DFT results

ZnCd (C2/m)
functional: MACE-MPA-0 (machine-learned potential)
energy of mixing from Zn and Cd in the P63/mmc structure: 52.38 meV/atom